Computed values

[Meep, on r²SCAN] Zr3Sn4Sb2 (C222): wire-grid extinction ratio at 365 nm = 33.6 dB, wire-grid transmittance at 365 nm = 66 %
[HSE06 with spin-orbit coupling] ZrSi2O6 (C2/c): excess of the least direct gap over the band gap by HSE06 with spin-orbit coupling = 0.09 eV, narrowing of HSE06's band gap by spin-orbit coupling = 0.00 eV
[r2SCAN] MgZr2N3 (Pnma): volume = 11.6 Å³ per atom
[r2SCAN] Mg4Pt2Cd (R-3m): magnetic moment = 0.00 μB per atom
[r2SCAN] stannite Cu2ZnSiTe4 (remark: without LO-TO splitting): highest zone-center phonon = 347 cm⁻¹
[a photodiode's simulation (drift-diffusion from r²SCAN+rVV10 and HSE06, with an input set by hand)] high-temperature germanium disulfide, wavelength: 355, thickness: 2000, diameter: 50, bias: 3, gap: HSE06, bands: semilocal, hole mobility: 10.5 (remark: with an input set by hand): photodiode bandwidth = 1.01 GHz, quantum efficiency at 355 nm = 15 %, bandwidth-efficiency product = 0.15 GHz, saturation current density = 141.4 A/cm²
[r²SCAN+rVV10] Zr3GeO8 (I-42m): formation energy = -3.34 eV per atom
[HSE06] ScIn3O6 (R3): theoretical least direct gap = 3.85 eV
[linear response in PBEsol] La3OsSi2 (Pnma): electron-phonon coupling λ = 1.04
[PBEsol, with HSE06's band energies] BaHo2PdO5 (P4/mbm): acoustic phonons' share of the electrons' resistance, to the nearest 5% = 0.00 %, momentum relaxation time of electrons = 2 fs, electron mobility from full matrix elements, along the best axis = 3 cm²/(V s), size of the Seebeck coefficient with 10¹⁸ electrons per cm³, by that model = 680 μV/K, electrons' density-of-states mass on HSE06's bands = 7.75 mₑ, electron mobility in the basal plane, where the crystal is tetragonal, trigonal or hexagonal = 1 cm²/(V s)
[r²SCAN+rVV10] In4SbS3 (I4/mmm): magnetic moment = 0.00 μB per atom
[r2SCAN] rubidium selenate (Pnma): density = 3.93 g/cm³, energy above competing phases = -161 meV/atom, cohesive energy = 3.75 eV/atom; vs experiment: density = 3.9 g/cm³ (orthorhombic, 273 K)
[r2SCAN] CdInPS (R3m): density = 4.71 g/cm³, energy above competing phases = 12 meV/atom, cohesive energy = 3.03 eV/atom
[r²SCAN, for one domain at 0 K] Y3GaO6 (Cmc2_1): size of the longitudinal piezoelectric coefficient d along c = 1.1 pC/N
[HSE06] ZrSn2Se4 (Pbam): theoretical band gap = 1.01 eV
[r²SCAN+rVV10] Ta2Se (P4/nmm): ratio of the second-greatest to the greatest of the three principal plasma energies = 1, share of sunlight that a flat surface absorbs = 45 %, transmittance of daylight through a film 10 nm thick = 32 %, plasmonic quality −ε1/ε2 at 633 nm = 0.14, reflectance at 633 nm = 54 %, contrast of the reflectance between polarisations at 633 nm = 10 points
[r²SCAN+rVV10] Nb6Mo3Ru (P2_1/m): shear modulus = 85 GPa, Young's modulus = 227 GPa
[r²SCAN+rVV10, harmonic] ZnAlSbTe (R3m): root-mean-square displacement of Sb along one axis at 298 K by r2SCAN with dispersion forces = 0.1007 Å
[r²SCAN+rVV10] BiTeSe (C2/m): magnetic moment = 0.00 μB per atom
[r²SCAN+U] orthorhombic La2CoO4 (Cmce): shear modulus = 62 GPa, Young's modulus = 162 GPa
[r²SCAN+U+rVV10, quasi-harmonic to first order] Cu3MgV4O14 (P1): mean linear thermal expansion at 300 K by r2SCAN+U = -2.8 10⁻⁶/K, mean linear thermal expansion from 300 to 1000 K by r2SCAN+U = -1.7 10⁻⁶/K, mean Grüneisen parameter at 300 K by r2SCAN+U = -0.21, thermal pressure coefficient at 300 K by r2SCAN+U = -0.48 MPa/K
[r2SCAN] rock-salt indium nitride (Fm-3m): lattice thermal conductivity in its best direction at 300 K by the Boltzmann equation in r2SCAN = 14.57 W/(m K)
[r2SCAN] MgFeGaO4 (P4_122): magnetic moment = 0.00 μB per atom
[Boltzmann equation in the hybrid HSE06, with Ba's mass set to 40] Ba3(BO3)As (P6_3/mmc), temperature: 300, mass of: Ba, mass: 40.0: mean lattice thermal conductivity at 300 K by the Boltzmann equation in HSE06, with one element's mass changed = 1.94 W/(m K), lattice thermal conductivity in its best direction at 300 K by the Boltzmann equation in HSE06, with one element's mass changed = 2.08 W/(m K), lattice thermal conductivity in its worst direction at 300 K by the Boltzmann equation in HSE06, with one element's mass changed = 1.65 W/(m K), ratio of the best direction's lattice thermal conductivity to the worst's at 300 K by the Boltzmann equation in HSE06, with one element's mass changed = 1.26, mean lattice thermal conductivity with one isotope of each element at 300 K by the Boltzmann equation in HSE06, with one element's mass changed = 1.95 W/(m K), mean width of the phonons, as a share of their frequency, at 300 K by the Boltzmann equation in HSE06, with one element's mass changed = 3.05 %